According to r²SCAN+rVV10, N$_{2}$O$_{2}$Pt in R$\bar{3}$m (at 3 GPa) has a lowest Γ-point phonon frequency excluding acoustic modes (imaginary reported as negative) of 89.71 cm-1.